When HfPd$_{2}$Si (No. 194) is calculated with LDA (remark: doubtful: it includes the strain energy of another functional's geometry), the heat of formation is -0.80 eV/atom.
When WRuIr$_{2}$ (No. 139) is calculated with LDA, the heat of formation is -0.24 eV/atom.
When Ti2CuB2 (Cmmm) is calculated with HSE06 (remark: doubtful: it includes the strain energy of another functional's geometry), the heat of formation is -0.71 eV/atom.
When TiZrTa2Ge2 (I4mm) is calculated with PET-MAD-S 1.6 (machine-learned potential), the heat of formation is -0.61 eV/atom.
When RuW$_{2}$N$_{3}$ (No. 155) is calculated with PBEsol, the heat of formation is -0.06 eV/atom.
When CaLaPt$_{4}$ (No. 71) is calculated with PET-OMat-S (machine-learned potential), the heat of formation is -0.90 eV/atom.
When WAlO4 (Cmmm) is calculated with PBEsol, the heat of formation is -2.54 eV/atom.
When BaPdCuGa (No. 160) is calculated with PET-OMAD-S (machine-learned potential), the heat of formation is -0.43 eV/atom.
We ran LDA on ordered Mg$_{0.2}$Hg$_{0.2}$Zn$_{0.6}$Se (No. 160) and found that its heat of formation is -0.66 eV/atom.
We ran r²SCAN on Zr$_{3}$HfCN$_{3}$ (No. 38) and found that its heat of formation is -1.76 eV/atom.
We ran HSE06 on BaY3Pd (Pm-3m) (remark: doubtful: it includes the strain energy of another functional's geometry) and found that its heat of formation is -0.28 eV/atom.
When HfIr$_{2}$In (No. 225) is calculated with r2SCAN+rVV10, the heat of formation is -0.70 eV/atom.
We ran r²SCAN on HfCu$_{4}$Pt (No. 216) and found that its heat of formation is -0.43 eV/atom.
We ran PET-OMat-S (machine-learned potential) on MgNa$_{2}$SnSSe$_{3}$ (No. 8) and found that its heat of formation is -0.90 eV/atom.
When Pb$_{3}$Sn$_{2}$S$_{3}$Se$_{2}$ (No. 160) is calculated with LDA, the heat of formation is -0.56 eV/atom.
We ran r²SCAN on RbAuSe (No. 63) and found that its heat of formation is -0.87 eV/atom.
When TaMo2N (Cmmm) is calculated with PBEsol, the heat of formation is -0.35 eV/atom.
We ran vdW-DF-cx on MgGa2PbN4 (I-42m) (remark: doubtful: it includes the strain energy of another functional's geometry) and found that its heat of formation is -0.39 eV/atom.
We ran LDA on PtNi2Al3 (P4/mmm) (remark: doubtful: it includes the strain energy of another functional's geometry) and found that its heat of formation is -0.78 eV/atom.
When Cu$_{2}$ZnSiS$_{2}$Se$_{2}$ (No. 5) is calculated with HSE06, the heat of formation is -0.62 eV/atom.
We ran r2SCAN-L on YZn$_{3}$Ga$_{4}$ (No. 123) and found that its heat of formation is -0.24 eV/atom.
When MgTiCuZn (No. 216) is calculated with r²SCAN, the heat of formation is -0.12 eV/atom.
When In$_{7}$AsSb$_{6}$ (No. 160) is calculated with PET-MAD-S 1.6 (machine-learned potential), the heat of formation is -0.25 eV/atom.
When CrIr$_{5}$ (No. 65) is calculated with LDA (remark: doubtful: it includes the strain energy of another functional's geometry), the heat of formation is -0.11 eV/atom.
We ran mBEEF on In$_{2}$AlBP$_{4}$ (No. 38) and found that its heat of formation is -0.20 eV/atom.
Experimentally, Sc2O2S (hexagonal, P63/mmc) has a formation enthalpy of -1828 kJ/mol, or -3.789 eV/atom (298 K). When Sc2O2S (P-3m1) is calculated with PBEsol, the heat of formation is -3.14 eV/atom.
We ran LDA on TaAgCo2 (P4/mmm) and found that its heat of formation is -0.03 eV/atom.
When CdZn$_{2}$S$_{2}$Se (No. 156) is calculated with HSE06 (remark: doubtful: it includes the strain energy of another functional's geometry), the heat of formation is -0.83 eV/atom.
We ran PBEsol on Mg5SSe4 (R3m) and found that its heat of formation is -1.25 eV/atom.
We ran PET-MAD-S 1.6 (machine-learned potential) on Mo$_{4}$PdSi$_{5}$ (No. 123) and found that its heat of formation is -0.19 eV/atom.
We ran PBEsol on TaNbNi (Ima2) and found that its heat of formation is -0.21 eV/atom.
We ran PBEsol on ZnBe$_{4}$Se$_{2}$Te$_{3}$ (No. 119) and found that its heat of formation is -0.48 eV/atom.